aqueous oxidation of the Si-H bond of Si(OSiH3)3-H (a cluster model of silicon's native oxide) by peracetic acid with HF, 3 further explicit waters, etchant at 1 mol/L, its parts already together, multistep oxidation by ωB97M-V/C-PCM//B3LYP-D4 (remark: this method missed its lab check; in ωB97M-V/SMD it lies below a neighboring minimum, so is no barrier from that side) -> Gibbs energy of the first transition state relative to the separated reactants (Si-O forms and H transfer, 25 °C) 78.7 kJ/mol
Cu (Fm-3m), iridium replacing copper at the intrinsic stacking fault on the (111) plane by PBEsol on r²SCAN geometries (remark: not checked against measurements) -> segregation energy (on the site nearest the fault plane, negative if bound) 0.021 eV, segregation energy (on the lowest site near the fault, negative if bound) -0.013 eV
adsorbed CH3NC(CH3)NCH2 on the Ni-terminated (100) surface of δ-Ni2Si (axis convention b < a < c) by r²SCAN+rVV10//rev-vdW-DF2 (remark: the same calculation in rev-vdW-DF2 missed its lab check) -> adsorption energy (negative if bound) -3.11 eV, formation energy (against CH4(g), NH3(g) and H2(g)) 3.81 eV
bcc W, vanadium at a substitutional site by PBEsol (remark: this method missed its lab check) -> isotropic principal value of the elastic dipole (positive if it expands the crystal) -5.3 eV
Si0.5Ge0.5(100), with OH on each dimer's Si and H on its Ge, on alternate sides of the row, band of the bend of GeH bonded to two Ge and Si (mixed with the bend of GeH bonded to Ge and two Si; 2 modes per cell), 1.2 nm² cell by r²SCAN+rVV10 (remark: one random arrangement of the alloy) -> harmonic wavenumber (intensity-weighted mean) 556 cm-1, harmonic wavenumber with D in place of H 399 cm-1
fifth transition state in the aqueous cleavage of the Si-N bond of Si(NH2)2(OH)-NHSiH3 (a cluster model of silicon nitride) by acid hydrolysis with H3O⁺, 3 further explicit waters, etchant at 1 mol/L, associative path; at this point: Si-N breaks by B3LYP-D4/C-PCM -> Si-N distance (bond to the leaving group) 2.627 Å, magnitude of the imaginary frequency 105 cm-1
gaseous CH2CCHCCH by PBE0-D3(BJ) -> dipole moment 0.78 D, HOMO energy -7.06 eV, calculated HOMO-LUMO gap 6.25 eV, zero-point energy 171.8 kJ/mol, standard entropy at 298 K 301 J/(mol K)
gaseous ScH(NHMe), name: hydrido(methylamido)scandium by ωB97M-V//ωB97X-D3(BJ) (remark: not checked against measurements) -> adiabatic ionization energy 5.94 eV
a-InGaZnO4 at a low density of 5.24 g/cm³, O atom (bonded to 3 In and 1 Zn; 3.89 Å from the defect) at an O vacancy (charge +2; the missing O was bonded to 1 In, 1 Ga and 1 Zn; nearest metals In at 2.6 Å, Zn at 2.9 Å and Zn at 3.4 Å) by r2SCAN (remark: not checked against measurements; a learned potential made the glass; includes a lasting rearrangement of the glass; without the cell's charged background, about 0.2 eV higher per unit of positive charge; with the core hole its sign may differ) -> initial-state O 1s binding-energy shift (relative to its element's mean in the defect-free film) -0.19 eV, initial-state O 1s binding-energy shift (relative to the same atom without the defect) 0.09 eV
As–Sn pair (neutral atoms, isolated), lowest electronic state found, relative to the separate atoms by scalar-relativistic Hartree-Fock (remark: not checked against measurements) -> interaction energy (2.2 Å apart) 0.055 eV
Hf–Au pair (neutral atoms, isolated), lowest electronic state found, relative to the separate atoms by scalar-relativistic CCSD(T) (remark: not checked against measurements; lacks spin-orbit coupling, which matters here; less sure, as one determinant describes the pair poorly) -> interaction energy (1.5 Å apart) 28.83 eV
an isolated pair of neutral W and Re atoms, lowest electronic state found, positive if the Re end is positive by scalar-relativistic r²SCAN -> dipole moment (1.6 Å apart) -0.35 D, dipole moment (1.8 Å apart) -0.46 D, dipole moment (2 Å apart) -1.36 D